We ran r2SCAN on the (1-10) surface of Ag2F5 in P-1 (remark: may be polar) and found that its surface energy γ is 0.33 J m-2.
We ran r2SCAN on the cubic Zr₃WN₆ (111) surface in Ia3̄ and found that its surface energy γ is 1.19 J m-2.
When the triclinic Lu₄Zr₃O₁₂ (012̄) surface in P1̄ is calculated with r2SCAN, the surface energy γ is 1.07 J m-2.
We ran r2SCAN+rVV10 on the monoclinic NaCuS₂ (101̄) surface in P2₁/c (remark: may be polar) and found that its surface energy γ is 0.48 J m-2.
We ran r2SCAN on the trigonal Ti₆O (112̄1) surface in P3̄1c and found that its surface energy γ is 2.26 J m-2.
We ran r2SCAN on the orthorhombic FeCoSi (012) surface in Pnma and found that its surface energy γ is 1.90 J m-2.
When the rhombohedral barium hexafluorosilicate (101̄0) surface in R3̄m is calculated with r2SCAN, the surface energy γ is 0.40 J m-2.
When the (210) surface of Sc2FeRh5B2 in P4/mbm is calculated with r2SCAN, the surface energy γ is 2.38 J m-2.
When the tetragonal Ti₂ZnIn (100) surface in P4/mmm is calculated with PBEsol, the surface energy γ is 1.68 J m-2.
When the rhombohedral LuSc(BO₃)₂ (101̄4) surface in R3̄ is calculated with r2SCAN, the surface energy γ is 0.98 J m-2.
When the hexagonal YCo₃Ni₂ (112̄0) surface in P6/mmm is calculated with r2SCAN, the surface energy γ is 2.01 J m-2.
When the cubic TiNb₃N₄ (100) surface in Pm3̄m is calculated with r2SCAN, the surface energy γ is 1.24 J m-2.
We ran r2SCAN on the tetragonal BeZnSi₂P₄ (211) surface in I4̄2m and found that its surface energy γ is 1.16 J m-2.
We ran r2SCAN on the trigonal bismuth oxide (101̄1) surface in P3̄m1 (remark: perhaps lowered by a distortion) and found that its surface energy γ is 0.16 J m-2.
When the tetragonal Fe₅Sn₇ (101) surface in I4mm is calculated with r2SCAN, the surface energy γ is 0.72 J m-2.
When the (0001) surface of KGdZn2Ge2 in P63/mmc is calculated with r2SCAN, the surface energy γ is 0.47 J m-2.
We ran r2SCAN on the monoclinic PbZrO₄ (111̄) surface in P2/c and found that its surface energy γ is 1.06 J m-2.
We ran r2SCAN+rVV10 on the trigonal Ge₃Te₂S (101̄0) surface in P3̄m1 (remark: perhaps lowered by a distortion) and found that its surface energy γ is 0.35 J m-2.
We ran r2SCAN on the (103) surface of V5Mn4Os in P4/mmm and found that its surface energy γ is 2.52 J m-2.
When the (011) surface of cotunnite-type SrH2 in Pnma is calculated with r2SCAN+rVV10, the surface energy γ is 0.69 J m-2.
When the tetragonal ZnIn₂SnP₄ (102) surface in I4̄ is calculated with r2SCAN, the surface energy γ is 0.78 J m-2.
When the orthorhombic HfTi₂C₃ (010) surface in Immm is calculated with r2SCAN, the surface energy γ is 1.76 J m-2.
When the (101) surface of roquesite (copper indium sulfide) is calculated with r2SCAN+rVV10, the surface energy γ is 0.68 J m-2.
We ran r2SCAN on the tetragonal Ag₂GaBSe₄ (121) surface in I4̄ and found that its surface energy γ is 0.41 J m-2.
We ran r2SCAN+rVV10 on the (02-21) surface of LiPbCl3 in R3c and found that its surface energy γ is 0.35 J m-2.
When the tetragonal Nb₂FeB₂ (100) surface in P4/mbm is calculated with r2SCAN, the surface energy γ is 3.32 J m-2.
When the (010) surface of BaIr2In3 in Cmcm is calculated with r2SCAN+rVV10, the surface energy γ is 1.03 J m-2.
When the monoclinic MoMn₂P₁₂ (001) surface in C2/c (no spin) is calculated with r2SCAN, the surface energy γ is 1.62 J m-2.
When the (10-11) surface of HoTa7O19 in P-6c2 is calculated with r2SCAN, the surface energy γ is 1.30 J m-2.
When the tetragonal ditantalum silicide (332) surface in I4/mcm is calculated with r2SCAN, the surface energy γ is 2.77 J m-2.
When the (111) surface of Mg5In3 in Fmmm is calculated with r2SCAN, the surface energy γ is 0.69 J m-2.
When the orthorhombic InGaAlSb₃ (116) surface in Imm2 is calculated with r2SCAN+rVV10, the surface energy γ is 0.65 J m-2.